formula, system, theory, remark, result
"cleavage of the Si-O bond in Si(C6H5)(OH)2-OSiH3 by aqueous HF2⁻, a cluster model for low-k dielectrics and silane monolayers", "microsolvated by 3 extra waters, 1 mol/L etchant, associative route", ωB97M-V/SMD//B3LYP-D4, this method missed its lab check; the change with temperature is unreliable, maximum Gibbs energy rise from the reactants or any minimum to a later transition state at 80 °C 55.1 kJ mol⁻¹; log10 of the reaction rate per bond in 1/s from the Eyring equation at 80 °C with 1 M etchant 4.7
"Ge-H bond oxidation by H2O2 with HCl in aqueous solution, GeH2(SiH3)-H cluster model of SiGe", "3 more explicit waters, c(etchant) = 1 mol/L, etchant preassembled, oxidation in one step", ωB97M-V/SMD//B3LYP-D4, "this method missed its lab check; the change with temperature is unreliable; B3LYP-D4 and ωB97M-V disagree, so the saddle may be misplaced; probably too high, as this functional overestimates saddles with a long O-O bond; ωB97M-V's barriers for Ge and SiGe are far above those from measured etch rates", "maximum Gibbs energy rise from the reactants or any minimum to a later transition state at 80 °C 137.6 kJ mol⁻¹; log10 k (Eyring, per bond, k in s⁻¹, 80 °C, 1 M preassociated etchant) -7.5"
hydrolytic cleavage of the indium–nitrogen bond of the InN model compound In(NH2)2(NH3)-NHIn(NH2)2(NH3) by H3O⁺ in aqueous acid, hydrolysis in 1 M etchant with 3 extra explicit solvent waters, ωB97M-V/SMD//B3LYP-D4, "this method missed its lab check; the change with temperature is unreliable; the metal has fewer neighbors than in many solids, so may react far more easily than its film; the metal may hold too few waters; ωB97M-V's barriers on metals are below measured ones; forms with a further bridge, which can be much lower, were left out", maximum Gibbs energy rise from the reactants or any minimum to a later transition state at 80 °C 79.1 kJ mol⁻¹; log10 of the reaction rate per bond in 1/s from the Eyring equation at 80 °C with 1 M etchant 1.2; maximum Gibbs energy rise from the reactants or any minimum to a later transition state at 160 °C 80.9 kJ mol⁻¹; log10 of the reaction rate per bond in 1/s from the Eyring equation at 160 °C with 1 M etchant 3.2
hydrolytic cleavage of the silicon–germanium bond of the SiGe model compound SiH(GeH3)(OH)-GeH3 by H3O⁺ in aqueous acid, "3 more waters included explicitly, 1 mol dm⁻³ etchant, proceeds directly with no adduct", ωB97M-V/SMD//B3LYP-D4, "this method missed its lab check; the change with temperature is unreliable; probably too high, as the hydronium must stay beside the bond; ωB97M-V's barriers for Ge and SiGe are far above those from measured etch rates", maximum Gibbs energy rise from the reactants or any minimum to a later transition state at 80 °C 146.0 kJ mol⁻¹; log10 of the reaction rate per bond in 1/s from the Eyring equation at 80 °C with 1 M etchant -8.7; maximum Gibbs energy rise from the reactants or any minimum to a later transition state at 160 °C 163.5 kJ mol⁻¹; log10 of the reaction rate per bond in 1/s from the Eyring equation at 160 °C with 1 M etchant -6.8
Ge-Ge scission by OH⁻(aq) (Ge model cluster: Ge(GeH3)2F-GeH3), "microsolvated by 3 extra waters, 1 mol/L etchant, associative route", ωB97M-V/SMD//B3LYP-D4, this method missed its lab check; the change with temperature is unreliable; ωB97M-V's barriers for Ge and SiGe are far above those from measured etch rates, maximum Gibbs energy rise from the reactants or any minimum to a later transition state at 80 °C 95.0 kJ mol⁻¹; log10 of the reaction rate per bond in 1/s from the Eyring equation at 80 °C with 1 M etchant -1.2
H3PO4-assisted Si-O hydrolysis step in aqueous etching of SiO2 (modeled by the SiF3-OSi(OH)2F cluster), "microsolvated by 3 extra waters, 1 mol/L etchant, associative route", ωB97M-V/SMD//B3LYP-D4, "this method missed its lab check; the change with temperature is unreliable; rough, as its top isn't a saddle", Gibbs energy of activation at 80 °C taken as the largest increase from the reactants or any preceding minimum on or off the reaction path 50.8 kJ mol⁻¹; Gibbs energy of activation at 160 °C taken as the largest increase from the reactants or any preceding minimum on or off the reaction path 68.5 kJ mol⁻¹
neutral hydrolysis of the Si–H bond of SiGe in aqueous media (cluster model: SiH(GeH3)(OH)–H), "associative pathway in pure water, 3 extra explicit H2O", ωB97M-V/SMD//B3LYP-D4, this method missed its lab check; the change with temperature is unreliable, maximum Gibbs energy rise from the reactants or any minimum to a later transition state at 80 °C 117.6 kJ mol⁻¹; base-10 logarithm of the per-bond Eyring rate (s⁻¹) in neat water at 80 °C -4.5; maximum Gibbs energy rise from the reactants or any minimum to a later transition state at 160 °C 131.4 kJ mol⁻¹; base-10 logarithm of the per-bond Eyring rate (s⁻¹) in neat water at 160 °C -2.9
NH3-assisted Ge-Si hydrolysis step in aqueous etching of SiGe (modeled by the GeH(OH)2-SiH3 cluster), "microsolvated by 3 extra waters, 1 mol/L etchant, associative route", ωB97M-V/SMD//B3LYP-D4, this method missed its lab check; the change with temperature is unreliable; ωB97M-V's barriers for Ge and SiGe are far above those from measured etch rates, maximum Gibbs energy rise from the reactants or any minimum to a later transition state at 80 °C 130.5 kJ mol⁻¹; log10 of the reaction rate per bond in 1/s from the Eyring equation at 80 °C with 1 M etchant -6.4